compound; space group; system; theory; remark; result
Na4Cr4PAs3; Pmm2, No. 25; +1.6% uniaxial strain along [001]; DFT (PBE); doubtful: it includes the strain energy of another functional's geometry; strain energy per atom 0.501 meV per atom
NbSnS2Se2; P2/m; -2.4% biaxial strain in the (100) plane; DFT-LDA; doubtful; strain energy per atom 9.068 meV per atom
C; -; sheet, +1.2% biaxial strain in its plane; DFT (PBE); -; "strain energy per atom 9.452 meV per atom; mean in-plane stress (σ_xx + σ_yy)/2 (negative in compression) 4.664 N/m"
Al2TeSe; R3m, No. 160; +2.25% shear strain between [11-20] and [0001]; DFT-LDA; -; "strain energy per atom 0.381 meV per atom; τ_shear 0.202 GPa"
Mg2AsCl; P3m1; +2.4% biaxial strain in the (0001) plane; PBE+D3(BJ); -; "strain energy per atom 8.896 meV per atom; mean biaxial stress (tension positive) 2.501 GPa"
Cd3ZnS4; P-43m; +4.5% shear strain between [001] and [110]; PET-OMAD-S+D3(BJ) (machine-learned potential); -; "strain energy per atom 4.119 meV per atom; τ_shear 1.299 GPa"
HfSnSi2O8; I-4m2; -0.5% biaxial strain in the (001) plane; MACE-MPA-0 (machine-learned potential); -; "strain energy per atom 0.589 meV per atom; mean biaxial stress (tension positive) -1.742 GPa"
Cs2Zn3ZrF12; R-3m, No. 166; +3.6% biaxial strain in the (0001) plane; SevenNet-l3i5 (machine-learned potential); -; "strain energy per atom 12.02 meV per atom; mean biaxial stress (tension positive) 2.878 GPa"